Computed values

| formula | symmetry | method | volume [Å³ per atom] |
|---|---|---|---|
| monoclinic B4AlSbAs4 | Cm, no. 8 | GGA-PBE | 16.6 |
| orthorhombic HfSi2O6 | C222, no. 21 | PET-OMAD-S (machine-learned potential) | 16.9 |